Simulation summary

When a 7-layer stack of MoS2 in AbA BcB CaC AbA BcB CaC AbA stacking (sites lettered from the bottom, anions in capitals) is calculated with r2SCAN+rVV10 (remark: not checked against measurements), the share of the valence band maximum on layer 6 from the bottom is 42 %, the share of the valence band maximum on layer 7 from the bottom is 15 %, the conduction band minimum relative to the vacuum above (at K) is -4.719 eV, the share of the conduction band minimum on layer 1 from the bottom is 100 %, the share of the conduction band minimum on layer 2 from the bottom is 0.00 % and the share of the conduction band minimum on layer 3 from the bottom is 0.00 %.
When an 8-layer stack of H-MoTe2 in AbA BcB CaC AbA BcB CaC AbA BcB stacking (sites lettered from the bottom, anions in capitals) is calculated with r2SCAN+rVV10 (remark: not checked against measurements), the share of the valence band maximum on layer 6 from the bottom is 22 %, the share of the valence band maximum on layer 7 from the bottom is 52 %, the share of the valence band maximum on layer 8 from the bottom is 22 %, the conduction band minimum relative to the vacuum above (at 0.60 of the way from Γ to K) is -4.270 eV, the share of the conduction band minimum on layer 1 from the bottom is 28 % and the share of the conduction band minimum on layer 2 from the bottom is 40 %.